DFT results

r2SCAN meta-GGA run on Ir₃FeHf₄ [I4/mmm, no. 139] finished: μ_0M_s = 0.16 T, spin polarisation P(E_F) = 29 %
r2SCAN meta-GGA run on BiMn7O12 [Cm] finished: μ_0M_s = 1.58 T, spin polarisation P(E_F) = 100 %
r2SCAN meta-GGA run on half-Heusler PtMnSb finished: μ_0M_s = 0.81 T, spin polarisation P(E_F) = 43 %; vs experimental value: saturation magnetisation = 0.691 T (bulk value, approximate)
r²SCAN+rVV10 run on Ba6Pd2Cu [C2/m] finished: μ_0M_s = 0.017 T, spin polarisation P(E_F) = 28 %
r2SCAN meta-GGA run on MnCu4In [P63mc] finished: μ_0M_s = 0.60 T, spin polarisation P(E_F) = 34 %
r2SCAN meta-GGA run on Al₂Fe₃Mn [Cmmm, no. 65] finished: μ_0M_s = 1.57 T, spin polarisation P(E_F) = -18 %
r2SCAN meta-GGA run on Sn₂Mn₃ [Pnma, no. 62] finished: μ_0M_s = 1.34 T, spin polarisation P(E_F) = -51 %
r2SCAN meta-GGA run on SnFe₆Si [P4/mmm, no. 123] finished: μ_0M_s = 1.74 T, spin polarisation P(E_F) = -45 %
r²SCAN+U run on W₃O₁₁P [P2₁2₁2₁, no. 19] finished: μ_0M_s = 0.048 T, spin polarisation P(E_F) = 23 %
r2SCAN meta-GGA run on NiZn₂O₄ [Imma, no. 74] finished: μ_0M_s = 0.014 T, spin polarisation P(E_F) = 41 %
r²SCAN+rVV10 run on AlCuCaSr [R3m, no. 160] finished: μ_0M_s = 0.026 T, spin polarisation P(E_F) = 17 %
r2SCAN meta-GGA run on V₄Ba₁₂O₁₉ [C2/m, no. 12] finished: μ_0M_s = 0.074 T, spin polarisation P(E_F) = 100 %
r²SCAN+rVV10 run on PdSr₆P [C2/m, no. 12] finished: μ_0M_s = 0.028 T, spin polarisation P(E_F) = -1 %
r2SCAN meta-GGA run on Fe₂MgCu₃O₈ [R-3m, no. 166] finished: μ_0M_s = 0.41 T, spin polarisation P(E_F) = 100 %
r²SCAN+rVV10 run on Zr₃IBr₇ [P3m1, no. 156] finished: μ_0M_s = 0.070 T
r2SCAN meta-GGA run on IrBa₂O₄ [I4/mmm, no. 139] finished: μ_0M_s = 0.094 T, spin polarisation P(E_F) = -33 %
r2SCAN meta-GGA run on WMn₂Sr₃O₉ [P-3m1, no. 164] finished: μ_0M_s = 0.51 T, spin polarisation P(E_F) = 100 %
r²SCAN+rVV10 run on CrMnSe₄ [C2/m, no. 12] finished: μ_0M_s = 0.50 T, spin polarisation P(E_F) = 45 %
r²SCAN+rVV10 run on Pu₂TeI₂ [R-3m, no. 166] finished: μ_0M_s = 0.76 T, spin polarisation P(E_F) = 60 %
r2SCAN meta-GGA run on orthorhombic Ruddlesden–Popper Ni₃La₄O₁₀ [Cmce, no. 64] finished: μ_0M_s = 0.23 T, spin polarisation P(E_F) = 100 %
r²SCAN+rVV10 run on Ce₂CaBr₆ [C2/m, no. 12] finished: μ_0M_s = 0.16 T
r²SCAN+rVV10 run on AuBa₂ [C2/m, no. 12] finished: μ_0M_s = 0.009 T, spin polarisation P(E_F) = -9 %
r2SCAN meta-GGA run on WMn₂Ba₃O₉ [P-3m1, no. 164] finished: μ_0M_s = 0.48 T, spin polarisation P(E_F) = 100 %
r2SCAN meta-GGA run on La5Rh2 [C2/c] finished: μ_0M_s = 0.033 T, spin polarisation P(E_F) = 8 %
r2SCAN meta-GGA run on antiperovskite Co₄N finished: μ_0M_s = 1.58 T, spin polarisation P(E_F) = -78 %
r2SCAN meta-GGA run on SrTiVO5 [C2/c] finished: μ_0M_s = 0.11 T, spin polarisation P(E_F) = 100 %
r²SCAN+rVV10 run on Li2UCl6 [P-31c] finished: μ_0M_s = 0.11 T
r2SCAN meta-GGA run on Ag₃Pd₁₂Mn [P4/mmm, no. 123] finished: μ_0M_s = 0.33 T, spin polarisation P(E_F) = -31 %
r2SCAN meta-GGA run on Mn₃BaO₆ [C2/m, no. 12] finished: μ_0M_s = 0.39 T, spin polarisation P(E_F) = 34 %
r²SCAN+U+rVV10 run on VSnI₄ [C2/m, no. 12] finished: μ_0M_s = 0.16 T
r2SCAN meta-GGA run on Mn₂ZnS₄ [Fd-3m, no. 227] finished: μ_0M_s = 0.72 T, spin polarisation P(E_F) = 100 %
r²SCAN+U+rVV10 run on MnCeLi₂Cl₈ [P2/m, no. 10] finished: μ_0M_s = 0.20 T